Computed values

L10 manganese aluminum, -0.5% uniaxial strain along [100]; r2SCAN; volume 13 Å³ per atom
Hg4CdSeTe4 in R3m, No. 160, +4.5% biaxial strain in the (11-20) plane; r2SCAN (remark: without LO-TO splitting); highest zone-center phonon 159 cm⁻¹
Ga2Se2S3 in C2/m, No. 12; r²SCAN+D3(BJ) (remark: doubtful: the cell and its end members may not have kept one structure); energy of mixing from Ga2Se5 and Ga2S5 in the C2/m structure -2.338 meV/atom
SrPdPt3Ag in R3m; WC (remark: doubtful: it includes the strain energy of another functional's geometry); energy of mixing from SrPd4Ag and SrPt4Ag in the F-43m structure -2.786 meV/atom
ZrIn2ZnN4 in I-4, No. 82; mTASK; electron effective mass 0.41 electron masses
Hf3ZrS5Te3 in P3m1; r2SCAN (remark: doubtful: it includes the strain energy of another functional's geometry); formation energy -1.5 eV per atom
HgCuAgGeSe4 in I-4, No. 82, +1% biaxial strain in the (100) plane; N12; energy relative to the unstrained cell 0.710 meV/atom; mean in-plane stress, positive in tension 0.542 GPa
Zn2Pt3La in P6/mmm, No. 191; PBEsol; bulk modulus 160 GPa